Calculations on a two-dimensional (2D) nanosheet of Ga2SeS (space group P-3m1, trigonal) (4 layers) with GGA-PBE yield a calculated smallest valence-to-conduction band gap at the same k-point of 1.483 eV. Calculations on Sn2Ge5Si (space group P3m1, trigonal) with mBJ yield a calculated energy gap between occupied and unoccupied states of 0.000 eV. With PET-OMat-S (machine-learned potential), we obtain for Zn2GeSiN4 (space group Pc, monoclinic) a volume per atom of 11.1 Å³ per atom. Calculations on the (10-10) surface of wurtzite CuCl (space group P63mc) (9.7 Å film) with GGA-PBE (remark: doubtful: it includes the strain energy of another functional's geometry) yield a surface energy γ of -0.20 J m-2.